First-principles data

Crystal	Symmetry	System	measured	Theory	Remark	Result
MoVSn2Se8	No. 10	pressure: 2 GPa	-	LDA	-	V/N 21.5 Å3/atom
Ni2Cu3Al	No. 6	(001) plane strained biaxially by -1.2%	-	PET-OMat-S (machine-learned potential)	-	strain-induced change in total energy 3.297 meV per atom; average in-plane normal stress (+ tensile, − compressive) -3.812 GPa
PdMoTe4	P-3m1	-	-	rev-vdW-DF2	-	density of states N(E) averaged over approximately EF ± 0.2 eV 0.654 states/eV per atom
Na2SO	P31m	-	-	PBE	-	V/N 18.0 Å3/atom
MgZnSn2O6	No. 146	(0001) plane strained biaxially by +3.6%	-	rigid-ion Morse (force field)	-	V/N 11.9 Å3/atom
cubic perovskite BaMoO3	No. 221	(110) plane strained biaxially by +3%	-	MACE-MPA-0 (machine-learned potential)	-	strain-induced change in total energy 16.85 meV per atom; average in-plane normal stress (+ tensile, − compressive) 6.291 GPa
GdRuCo3B	P6/mmm	-	-	PBE+U	-	E_form -0.23 eV atom⁻¹
Zn2SSe	No. 115	(001) plane strained biaxially by +1%	-	PET-OMat-S (machine-learned potential)	-	V/N 22.1 Å3/atom
CdCo4O5	I-4m2	-	-	PBEsol	-	E_form -0.72 eV atom⁻¹
TaNbO5	No. 31	+2.4% biaxial (001) strain at constant perpendicular cell length	-	PBE	-	mean distance to the closest neighbouring atom 1.889 Å; shortest Ta–neighbor distance in the first coordination shell 1.833 Å; longest Ta bond length in the first coordination shell 2.213 Å
Mg4Zn3O7	Imm2	+2% biaxial strain in the (010) plane	-	MACE-MPA-0+D3(BJ) (machine-learned potential)	-	strain-induced change in total energy 6.395 meV per atom; average in-plane normal stress (+ tensile, − compressive) 5.081 GPa
Zr2CN	P4/mmm	-	-	PET-MAD-S 1.6 (machine-learned potential)	-	V/N 12.6 Å3/atom
HgZnSe2	No. 160	-	-	B3LYP	-	calculated Eg^dir 1.142 eV
NaHSO4	P21/c	-	-	r2SCAN	-	effective mass of electrons 0.55 m_e
Si2GeSn	No. 115	+1.6% [110] uniaxial strain	-	PET-OMAD-S (machine-learned potential)	-	V/N 24.1 Å3/atom
In2AlGaO6	No. 8	-	-	LDA	-	calculated Eg 1.72 eV
InAlN2	No. 156	-	Al0.5In0.5N (alloy, wurtzite, P63mc): optical gap = 2.56 eV (film, sputtered on sapphire, degenerate n-type 10^20-10^21 cm-3, Burstein-Moss shifted)	rSCAN	-	calculated Eg^dir 1.262 eV
orthorhombic CaBr2	-	(100) plane strained biaxially by +2.4%	-	GW (G0W0@PBE)	-	calculated Eg^dir 6.654 eV
In7AlN8	No. 6	(001) plane strained biaxially by +0.5%	-	GFN1-xTB (tight binding)	-	V/N 16.8 Å3/atom
CaCdGe	No. 189	-	-	PBE+D3(BJ)	-	E_form -0.55 eV atom⁻¹
YNi2Ge2	No. 139	-	-	CHGNet 0.3.0 (machine-learned potential)	-	V/N 16.2 Å3/atom
WMo	No. 38	+1.5% axial strain along [010] at fixed cross-section	-	LDA	-	density of states N(E) averaged over approximately EF ± 0.2 eV 0.541 states/eV per atom
In2AlP3	No. 156	-	-	PBE	doubtful: it includes the strain energy of another functional's geometry	E_form -0.32 eV atom⁻¹
TaNbC2	No. 8	-	-	PW91	doubtful: it includes the strain energy of another functional's geometry	E_form -0.69 eV atom⁻¹